Computed values

## isolated Ar⁰–Hf⁰ atom pair, different orbitals for different spins, lowest state found
scalar-relativistic r²SCAN results
remark: spin-contaminated, so the true ground state's may differ
net number of unpaired spins at a separation of 2.2 Å: 2
net number of unpaired spins at a separation of 2.4 Å: 2

## OH on MeCp-covered Ir(111) (MeCp coverage 1.9 nm⁻²), in-plane cell area 1.61 nm²
RPBE//rev-vdW-DF2 results
remark: the same calculation in rev-vdW-DF2 missed its lab check on clean surfaces; the clean surface's cell may differ in width
ΔΔE_ads vs. clean surface (positive = weaker binding): -0.05 eV

## bare Mo(110), C atom (bonded to 3 H and Si; one of 3 alike) of intact adsorbed SiMe3Cl, coverage 0.89 per nm²
r²SCAN ΔSCF on r²SCAN+rVV10 geometries results
remark: its lab check passed, but had no case like this; at best metastable, as a reacted form is lower
C 1s binding energy (referenced to the Fermi level, calibrated to one measured line): 284.46 eV

## amorphous Si₃N₄ with 4.3 NH₂ and 4.3 NH per 100 Å² of surface, reaction N-H* + Ru(C6H6)(chd) → N-Ru(C6H6)(chd·H)* (Ru(C6H6)(chd) = (benzene)(1,3-cyclohexadiene)ruthenium), A = 1.16 nm² per cell
optB88-vdW//r²SCAN+rVV10 results
remark: r2SCAN+rVV10 missed its lab check on barriers; a lower path may exist; its edge-sharing tetrahedra may be unusually reactive; one patch of a glass that a learned potential made; other bonds change too; the slab has a lower form
E_a from the adsorbed state: 1.63 eV
saddle-point energy relative to the isolated reactants: 0.59 eV

## rutile TiO2 with 1 Si for Ti in 8 formula units, (110) film at -2% biaxial strain, space group C2/m, the ideal rutile cell's axes a ≤ b, single domain at 0 K and fixed strain
LDA results
remark: the same calculation in r2SCAN+rVV10 missed its lab check; for one orientation of the dopants; undoped rutile TiO2 comes out much too soft
relative permittivity normal to the film between −1 and +1 MV/cm: 59.5
out-of-plane induced polarization at 1 MV/cm: 5.18 μC cm⁻²
out-of-plane W_st at 1 MV/cm: 2.60 J/cm³

## acetylacetone (enol) adsorbed on Si0.5Ge0.5(100), with OH on each dimer's Si and H on its Ge, on alternate sides of the row, coverage 0.82 per nm², reacted: 1 of its O on 1 Si, 1 of its C on 1 Ge, inserted into a surface bond, and in the surface 1 Ge-Si bond opened
r²SCAN+rVV10 results
remark: not checked against measurements; one random arrangement of the alloy; other products may be lower
energy change on reactive adsorption of the gas-phase molecule (negative if exothermic): -1.02 eV

## CoCl₂(10-14) carrying one additional CoCl₂ formula unit, reaction Co(Me2amd)* + Cl* + H(Me2amd)(g) → Co(Me2amd)2* + HCl(g) (Me2amd = N,N'-dimethylacetamidinate) at the added Co atom (originally bonded to 4 Cl), surface area of 1.49 nm² per cell
rev-vdW-DF2//r²SCAN+rVV10 results
remark: not checked against measurements; another spin state is close in energy; its electronic state is in doubt
ligand uptake energy (negative = exothermic): -0.63 eV

## polar orthorhombic HfO₂ (space group 29) with cation-site Mg at 3.12% and compensating O vacancies on 1.56% of the O sublattice, ε_biax = +1%, (001) film, one Hf₃₁MgO₆₃ SQS, monodomain, axes: 1 long, 3 along P (P = 0 in fluorite)
r²SCAN+rVV10 results
remark: not checked against measurements
stress-form piezoelectric constant (e33): -1.56 C/m2
stress-form piezoelectric constant (e31): -1.99 C/m2
stress-form piezoelectric constant (e32): -1.51 C/m2
stress-form piezoelectric constant (e15): -0.37 C/m2
stress-form piezoelectric constant (e24): 0.52 C/m2

## gas-phase reaction In(NMe2)2(OH) → In(NMe2)(OH) + NMe2
ωB97M(2)//PBE0-D3(BJ) results
remark: not checked against measurements
bond strength as the dissociation enthalpy at T = 298 K: 234.5 kJ mol⁻¹

## amorphous InGaZnO4 (cooled at 3 K/ps), In atom (neighbours O at 2.11, 2.12, 2.18 and 2.47 Å; H at 1.76 Å; nearest metal Zn at 3.30 Å; 1.76 Å from the defect) at an O vacancy holding two H (charge 0; as two H on metals; the missing O was bonded to 1 In, 1 Ga and 2 Zn; nearest metals Ga at 1.9 Å, Zn at 2.2 Å, In at 2.4 Å, Zn at 2.5 Å and Ga at 3.5 Å)
r²SCAN ΔSCF results
remark: not checked against measurements; a learned potential made the glass
In 3d binding energy relative to the average for indium in the defect-free film: -0.04 eV

## gaseous AlHCl, name: chlorohydridoaluminium
ωB97X-D3(BJ) results
Hirshfeld atomic charge of Al: 0.37 e
Hirshfeld atomic charge of H: -0.14 e
Hirshfeld atomic charge of Cl: -0.23 e
Hirshfeld atomic spin population of aluminum: 0.79
Hirshfeld atomic spin population of hydrogen: 0.13
Hirshfeld atomic spin population of chlorine: 0.08

## isolated Sn⁰–Cs⁰ atom pair, lowest state found, E(AB) − E(A) − E(B)
scalar-relativistic CCSD(T) results
remark: not checked against measurements
interaction energy ΔE_int at 1 Å: 322.6 eV
interaction energy ΔE_int at 1.1 Å: 212.1 eV
interaction energy ΔE_int at 1.2 Å: 143.4 eV
interaction energy ΔE_int at 1.3 Å: 99.26 eV
interaction energy ΔE_int at 1.4 Å: 69.86 eV
interaction energy ΔE_int at 1.5 Å: 49.60 eV